Computed values

## ordered LiCl₀.₇₅Br₀.₂₅ in Pm3̄m
r2SCAN+D3(BJ) results
relative permittivity ε_r (electronic contribution, averaged over directions): 2.960
polarization-averaged long-wavelength refractive index: 1.720
optical anisotropy Δn (n_e − n_o): 0.000

## TiW2Nb3C3 in R3
DFT (r2SCAN) results
resistivity ρ at 300 K: 26 μΩ·cm

## Pb₄CdSTe₄ in R3̄m, at 2 GPa
DFT-PBEsol results
remark: without LO-TO splitting
highest optical phonon frequency at Γ: 195 1/cm

## In4AsP2Te in Cmmm
rev-vdW-DF2 results
atomic volume: 24 Å³ per atom

## Li₃Y₆Al₂In in Immm
DFT-PBEsol results
electronic DOS in a window of about ±0.4 eV centered on the Fermi energy: 0.832 states/eV per atom
Hill shear modulus: 33.18 GPa
aggregate Young's modulus Y (VRH): 82.23 GPa
Poisson's ratio ν_H in the Hill approximation: 0.239
polycrystalline P-wave velocity: 4.822 km s⁻¹
aggregate shear-wave velocity V_S: 2.823 km s⁻¹

## Li4Se3S in P3m1, +5.4% shear strain between [0001] and [11-20]
BLYP results
computed E_g^dir: 0.370 eV

## BaAgZn₂Ga in Imm2, at 2 GPa
r2SCAN+SOC results
atomic volume: 22 Å³ per atom

## Mg5STe4 in I-4
r2SCAN+rVV10 results
atomic volume: 31 Å³ per atom